First-principles data

1. BaSrZrSnO6 in F-43m: DFT-PBEsol (remark: doubtful: it includes the strain energy of another functional's geometry) energy relative to the composition-weighted average of Ba2ZrSnO6 and Sr2ZrSnO6 in their Fm-3m forms 2.622 meV per atom